[RPBE//rev-vdW-DF2] the reaction CHCHCH* → CHCHC* + H* on Al-terminated NiAl(100) (remark: not checked against measurements): reaction energy with each species adsorbed separately = 1.14 eV
[r²SCAN+rVV10] a-Si2N2O slab carrying 1.7 NH2, 3.4 OH and 3.4 NH per nm² of surface, etch step (*O)SiF3 + HCl(g) → *OH + SiClF3(g) (HCl breaking the last Si-O back bond; once the site has reacted with 2 HF; the site also has a dative bond to *NH2), the Si whose 1.77 Å bond is severed, initially bonded to F (1.64, 1.64, 1.67 Å), N (1.75 Å) and O (1.77 Å), simulation cell of 1.18 nm² (remark: not checked against measurements; one patch of a glass that a learned potential made; one site of one small amorphous model; the reference surface relaxed to a lower form; the surface is metastable, as it has a lower form): ΔE_rxn (separated reactants → separated products, best site found) = 0.17 eV
[optB88-vdW//rev-vdW-DF2] reaction Ti(N(CH3)2)Cp(NH)* + H* → TiCp(NH)* + HN(CH3)2* on N/Ti-terminated TiN(100) (remark: this method puts whole depositions too far uphill): reaction energy with each species adsorbed separately = 0.75 eV
[rev-vdW-DF2] RhCl(CO)* dissociation into RhCl* and CO* on Rh(100) (remark: this method puts whole depositions too far uphill): reaction energy with each species adsorbed separately = 0.10 eV
[rev-vdW-DF2//r²SCAN+rVV10] otherwise clean GaAs(001) with the β2(2×4) reconstruction, reaction H2(g) + CH3* → H* + CH4(g) (exchange with a surface group; the molecule's H atom bonds to the surface group's C atom, and the rest of the molecule stays on the surface) at a surface Ga atom at the trench's edge, adjacent As-H group, surface supercell of 2.55 nm² (remark: not checked against measurements): net reaction energy including product desorption, from separated reactants to separated products = 0.20 eV, reaction energy from separated reactants to separated products, best site found = -0.24 eV, E(adsorbed products) − E(separated reactants), before desorption = 0.02 eV
[rev-vdW-DF2] TiF4(ads) → TiF3(ads) + F(ads) on C54-TiSi2(131) (Si/Ti termination, a < b < c) (remark: this method puts whole depositions too far uphill): reaction energy with each species adsorbed separately = -0.86 eV
[r²SCAN+rVV10] clean Ge(001)-(2×1) apart from the reaction site, reaction NH2* → NH* + H* (decomposition of an adsorbed fragment; the group's H moves to a surface Ge atom that is three or more bonds from its site, and its N atom bonds to a surface Ge atom that is bonded to its site) at the two atoms of one dimer (Ge-NH2 and Ge-H), surface supercell of 2.56 nm² (remark: not checked against measurements): reaction energy (ΔE_rxn) = 0.65 eV, energy of reaction to the product, lowest-energy site found = 0.51 eV
[RPBE//r²SCAN+rVV10] hydroxylated rutile SnO2(110) (4.7 terminal OH nm⁻², 4.7 bridging OH nm⁻²), reaction O-SnMe3* + H2O → O-SnMe2(OH)* + CH4 (co-reactant's ligand exchange; following O-H* + SnMe4 → O-SnMe3* + CH4; the grafted Sn is bonded to one O of the surface), surface supercell of 1.29 nm² (remark: not checked against measurements; other bonds change too; sensitive to the slab's thickness): net reaction energy including product desorption, from separated reactants to separated products = -0.86 eV, E(adsorbed products) − E(separated reactants), before desorption = -0.74 eV, desorption energy of the volatile product = -0.12 eV
[r²SCAN+rVV10//rev-vdW-DF2] Ru(C2H5)F4* → Ru(C2H4)F4* + H* on Al/Ru-terminated RuAl(110) (remark: this method puts whole depositions too far uphill; the slab's lower magnetic state isn't used): reaction energy with each species adsorbed separately = -0.40 eV
[optB88-vdW//rev-vdW-DF2] the reaction NH3* + F* → NH2* + HF* on Ru(0001) precovered with 11.8 F per nm², 1.02 nm² cell (remark: not checked against measurements; an adsorbed state may be short-lived): reaction energy with each species adsorbed separately = 0.64 eV
[r²SCAN+rVV10//rev-vdW-DF2] reaction iPr-amd* → CH3CH(CH3)NCCH3* + CH3CH(CH3)N* on Ni/Si-terminated NiSi(010) (axes b < a < c), iPr-amd: N,N'-diisopropylacetamidinate (remark: not checked against measurements): reaction energy with each species adsorbed separately = -0.92 eV
[PBE0-D3(BJ) on r²SCAN+rVV10 geometries] Al3O3N glass, reaction Al-O + H2 → Al-H + H-O of one molecule with one Al-O bond, 3-bond average, typical sites (remark: the same calculation in r2SCAN+rVV10 missed its lab check on reaction energies; a learned potential made the glass; the search is unsure in glasses with a metal; at some sites the attacked bond doesn't fully break): ΔE_rxn (vs. free molecule + empty glass, negative = favourable) = 1.90 eV
[rev-vdW-DF2] reaction C2* → 2 C* on Ru/Si-terminated CsCl-type RuSi(110) precovered with 12.3 Si per nm², A = 0.97 nm² (remark: not checked against measurements; the surface itself rearranges): reaction energy with each species adsorbed separately = 0.08 eV
[rev-vdW-DF2] the reaction Pt(CH3)(cod)* → Pt(CH3)* + cod* on Pt(111), cod: 1,5-cyclooctadiene (remark: this method puts whole depositions too far uphill): reaction energy with each species adsorbed separately = 0.07 eV
[r²SCAN+rVV10//rev-vdW-DF2] the reaction CH2C* → CHC* + H* on Mo/Si-terminated tetragonal MoSi2(110) (remark: not checked against measurements): reaction energy with each species adsorbed separately = 0.97 eV
[rev-vdW-DF2] dissociation of adsorbed cyclo[CH2CH2CH2CH2CH2] into cyclo[CH2CH2CH2CH2CH]* and H* on Ir(100) (remark: not checked against measurements): reaction energy with each species adsorbed separately = -0.41 eV
[r²SCAN+rVV10//rev-vdW-DF2] reaction Hf(CH3O)(MeCp)* → Hf(MeCp)* + CH3O* on Hf/N-terminated HfN(100) (remark: this method puts whole depositions too far uphill): reaction energy with each species adsorbed separately = 0.97 eV
[r²SCAN+rVV10//rev-vdW-DF2] reaction Al(N(CH3)2)(hfac)* → Al(N(CH3)2)* + hfac* on Al/Cu-terminated θ-CuAl2(101), hfac: hexafluoroacetylacetonate (remark: this method puts whole depositions too far uphill; the surface itself rearranges): reaction energy with each species adsorbed separately = 1.03 eV
[RPBE//r²SCAN+rVV10] Si0.5Ge0.5(001)-(2×1) at the Si in-plane lattice parameter (ε = −2.0%), otherwise clean, reaction NH* → N* + H* (decomposition of an adsorbed fragment; the group's H moves to a surface Ge atom that is bonded to its site) bridging neighbouring atoms of two dimers in one row (Si and Si), surface supercell of 2.36 nm² (remark: not checked against measurements; one random arrangement of the alloy; the surface rearranged as it relaxed): reaction energy (ΔE_rxn) = 0.80 eV, energy of reaction to the product, lowest-energy site found = 0.51 eV
[rev-vdW-DF2 on r²SCAN+rVV10 geometries] hydrogenated amorphous silicon carbide (SiC:H) with 42% H (modelled as Si40C44H60), reaction Si-CH3 + HBr → Si-Br + CH4 of one molecule with one Si-CH3 bond, at one 1.88 Å bond picked for a low transition state, with the attacked Si bonded to 4 C, and the leaving C to 3 H and 1 Si at angles of 106°, 108° and 120° to the bond (remark: the same calculation in r2SCAN+rVV10 missed its lab check on reaction energies; the glass is a bond-switching model): reaction energy (relative to the gas-phase molecule and pristine glass, by-product in the gas phase, negative if exothermic) = -1.23 eV
[rev-vdW-DF2] the reaction SiCl3F* → SiCl2F* + Cl* on Si/Ti-terminated Ti5Si3(0001) (remark: not checked against measurements; the program warned about an electronic state): reaction energy with each species adsorbed separately = -2.01 eV
[r²SCAN+rVV10//rev-vdW-DF2] CH3CCHCCH2_ads → CH3CCHCCH_ads + H_ads on aluminum-terminated Ni2Al3(10-11) (remark: not checked against measurements): reaction energy with each species adsorbed separately = -0.09 eV
[rev-vdW-DF2] decomposition of surface-bound SiH2Cl2 to surface-bound SiH2Cl and Cl on Si-terminated IrSi(011) (b < a < c) bearing an F precoverage of 5.1 per nm², A = 1.57 nm² (remark: not checked against measurements; it may split as it lands): reaction energy with each species adsorbed separately = -0.38 eV
[rev-vdW-DF2//r²SCAN+rVV10] otherwise clean AlAs(110), reaction H* + H* → H2(g) (recombinative desorption) at two top atoms that face each other across a trough (Al-H and As-H), 1.36 nm² cell (remark: not checked against measurements): reaction energy to the separated products = -0.22 eV, ΔE_rxn to the adsorbed products, prior to product desorption = -0.29 eV, energy of desorption of the volatile reaction product = 0.07 eV
[rev-vdW-DF2] the reaction AlI* → Al* + I* on Al/Cu-terminated η2-CuAl(001) (axes b < c < a) (remark: this method puts whole depositions too far uphill): reaction energy with each species adsorbed separately = -0.14 eV
[rev-vdW-DF2] loss of one H atom from adsorbed HCHO to the Mo(110) surface, leaving HCO* and H*, at a C6H6 precoverage of 1.7 per nm², A = 1.75 nm² (remark: not checked against measurements): reaction energy with each species adsorbed separately = -0.49 eV
[ωB97M-V//r²SCAN+rVV10] fluorinated (-111)-oriented slab of monoclinic HfO2 with 18.3 × 10¹⁴ fluorine atoms per cm², etch step *HfF4 + *O + HF(g) + HF(g) → *HfF4-F + *O-H + HF(g) (HF splitting its H-F bond over HfF4 and O, with a second HF as the proton's relay), initial Hf site coordination: 3 O at 1.96/1.98/2.22 Å + 4 F at 2.01/2.05/2.14/2.34 Å, A_cell = 1.31 nm² (remark: not checked against measurements; an adsorbed atom ends beneath the surface; other bonds change too; the surface is metastable, as it has a lower form): overall reaction energy at the most favorable site found, separated reactants to separated products = -0.06 eV
[r²SCAN+rVV10] Ta3N5 glass, reaction Ta-N + HBr → Ta-Br + H-N of one molecule with one Ta-N bond, one bond chosen for a low-lying TS, d(Ta–N) = 2 Å, ∠Ta–N–Ta = 113° and 137° from this bond, 5 N on the attacked Ta, 3 Ta on the leaving N (remark: this method missed its lab check on reaction energies; a learned potential made the glass; other bonds change too; the search is unsure in glasses with a metal; the molecule splits at another bond first; the attacked bond doesn't fully break): ΔE_rxn (vs. free molecule + empty glass, negative = favourable) = 0.35 eV
[HSE06-D3(BJ)//r²SCAN+rVV10] bare GaSb(110) surface, etch step (*Sb)2(*SbH)GaBr → the surface without it + GaBr(g) (GaBr leaving; once the site has reacted with 1 HBr), cell area 1.58 nm² (remark: not checked against measurements; it's only for a move to another site): reaction energy excluding product desorption = 1.23 eV
[optB88-vdW//rev-vdW-DF2] dissociation of adsorbed SiH2Cl2 into adsorbed SiHCl2 and H on the Ni-covered, Si-terminated NiSi2(111) surface (15.6 Ni nm⁻²), A = 1.15 nm² (remark: not checked against measurements; an adsorbed state may be short-lived; it may split as it lands): reaction energy with each species adsorbed separately = 0.23 eV
[rev-vdW-DF2 on r²SCAN+rVV10 geometries] Zn2SiO4 glass, reaction Zn-O + HCl → Zn-Cl + H-O of one molecule with one Zn-O bond, 3-bond average, typical sites (remark: the same calculation in r2SCAN+rVV10 missed its lab check on reaction energies; a learned potential made the glass; the search is unsure in glasses with a metal; many such bonds gave no path; at some sites the attacked bond doesn't fully break; at some sites it includes a lasting rearrangement of the glass): ΔE_rxn (vs. free molecule + empty glass, negative = favourable) = 0.60 eV
[r²SCAN+rVV10] amorphous Na2Si2O5, reaction Na-O + HF → Na-F + H-O of one molecule with one Na-O bond, at one 2.24 Å bond picked as typical, with the attacked Na bonded to 5 O, and the leaving O to 1 Si and 4 Na at angles of 96°, 99°, 101° and 170° to the bond (remark: this method missed its lab check on reaction energies; a learned potential made the glass; other bonds change too; the search is unsure in glasses with a metal; the molecule falls apart with no barrier; the attacked bond doesn't fully break): ΔE_rxn (vs. free molecule + empty glass, negative = favourable) = -0.85 eV